Calculated properties

Within DFT-r2SCAN, calcium ferrite-type CaAl<sub>2</sub>O<sub>4</sub>(101) (Pnma) is found to have a surface energy of 1.71 J/m2.

tetragonal MnNi<sub>2</sub>(100) (P4/mmm) was studied in DFT-r2SCAN, where its surface energy equals 2.35 J/m2.

Within DFT-r2SCAN, rhombohedral Cs<sub>4</sub>SrH<sub>6</sub>(21-31) (R-3c) is found to have a surface energy of 0.22 J/m2.

Within DFT-r2SCAN, cubic Rb<sub>3</sub>SbS<sub>3</sub>(110) (P2<sub>1</sub>3) is found to have a surface energy of 0.23 J/m2.